When an C atom in an interstitial position near the boundary between nitrided SiO2 and 4H-SiC polar faces (0.6 Å into the amorphous SiO2 from interface 2, the C face, (000-1), of 4H-SiC against nitrided SiO2, bonded to 1 C + 1 O at charge +2, bonded to 1 C + 1 O + 1 Si at charge -2) is calculated with hybrid DFT (HSE06) (remark: one site in one model; one charge is only metastable; includes a wider rearrangement of the stack; the defect moves or rebonds away from this site; this method missed its lab check; includes rebonding), the vertical level above valence band of 4H-SiC (charge -2 to -1) is 3.39 eV, the relaxation energy after the vertical transition (charge -2 to -1) is 0.87 eV and the mass-weighted displacement ΔQ between the charge states (-1/-2) is 4.0 amu^½ Å.